rev-vdW-DF2 gives SnS (tin monosulfide) (space group Imm2) (+2% uniaxial deformation along [001], cell otherwise fixed) an energy relative to the unstrained cell of 2.738 meV/atom and a uniaxial stress, positive in tension of 1.846 GPa. r2SCAN meta-GGA gives Pb2SnS3 (space group Pmmn) (under biaxial strain of -1% in the (001) plane) an energy relative to the unstrained cell of 2.397 meV/atom and a mean in-plane stress, positive in tension of -1.402 GPa.